First-principles data

Q: What does r2SCAN give for the orthorhombic ordered Sn0.5Si0.5O2(010) surface [P21212] (9.8 Å film)?
A: The E_vac − E_VBM is 7.38 eV.